Computed values

1. La-123 (Pmmm, orthorhombic), +3% biaxial strain in the (001) plane: GGA-PBE energy difference ΔE with respect to the unstrained lattice 17.16 meV/atom, avg. in-plane stress (+ = tension) 6.261 GPa
2. gadolinium scandate (P3m1, trigonal): GGA-PBEsol hole effective mass (harmonic mean over directions) 0.965 m_0, largest on-site spin moment 6.766 μB
3. PbGe7 (P3m1, trigonal), at 4 GPa: GGA-PBE density of states at the Fermi level 0.145 states/eV per atom
4. ZnSiN2 (P3m1): GGA-PBEsol mean atomic volume 10.5 Å3/atom